1. Tb2CTe (P63/mmc): DFT-HSE06 (remark: 4f moments left out) net spin moment 0.00 μB per atom
2. tetragonal MgAl (P4/mmm): DFT-r2SCAN net spin moment 0.00 μB per atom
3. orthorhombic Fe$_5$Ga$_3$ (Cmmm): DFT-r2SCAN net spin moment 1.63 μB per atom
4. skippenite (Bi$_2$TeSe$_2$): r²SCAN+rVV10 net spin moment 0.00 μB per atom
5. monoclinic Pr$_3$Pt$_8$Ga$_3$ (C2/m): DFT-r2SCAN (remark: 4f moments left out) net spin moment 0.00 μB per atom
6. monoclinic Li$_4$Ti$_3$Sn$_2$O$_{12}$ (C2/c): DFT-HSE06 net spin moment 0.00 μB per atom
7. orthorhombic KCuHfSe$_3$ (Cmcm): DFT-r2SCAN net spin moment 0.00 μB per atom
8. Li3CuFe2O6 (C2/m): r²SCAN+U net spin moment 0.00 μB per atom
9. orthorhombic Ti$_2$CuAl$_5$ (Pbam): DFT-r2SCAN net spin moment 0.00 μB per atom
10. rhombohedral Ba$_3$La$_4$O$_9$ (R3): DFT-r2SCAN net spin moment 0.00 μB per atom
11. X2-Sc2SiO5 (C2/c): PBE0 net spin moment 0.00 μB per atom
12. hexagonal LuTaN$_2$ (P6$_3$/mmc): DFT-r2SCAN net spin moment 0.00 μB per atom
13. BiIrSe (P213): r²SCAN+rVV10 net spin moment 0.00 μB per atom
14. tetragonal Mg$_2$SeS (P-4m2): DFT-HSE06 net spin moment 0.00 μB per atom
15. rhombohedral Sn$_8$Te$_7$Se (R3m): r²SCAN+rVV10 net spin moment 0.00 μB per atom
16. tetragonal HgCd$_4$O$_5$ (I4/m): r²SCAN+rVV10 net spin moment 0.00 μB per atom
17. hexagonal Ti$_2$CdC (P6$_3$/mmc): DFT-r2SCAN net spin moment 0.00 μB per atom
18. orthorhombic copper(I) dicyanamide (CuC$_2$N$_3$) (Cmcm): rev-vdW-DF2 net spin moment 0.00 μB per atom
19. triclinic RbH$_2$I$_3$O$_9$ (P1): HSE06+D3 net spin moment 0.00 μB per atom
20. RhTh2Br2 (R-3m): HSE06+D3 net spin moment 0.00 μB per atom
21. antiperovskite Ti$_3$AlN: DFT-r2SCAN net spin moment 0.00 μB per atom
22. tetragonal GaAlSb$_2$ (P-4m2): r²SCAN+rVV10 net spin moment 0.00 μB per atom
23. NP-LaPdSn: DFT-r2SCAN net spin moment 0.00 μB per atom
24. LaFeGe3 (I4mm): DFT-r2SCAN net spin moment 0.24 μB per atom